Simulation summary

[DFT (PBEsol)] Mg5IrPd4 [P4/mmm], Cu substituting for Ir, 1 in 4: substitution energy = 0.13 eV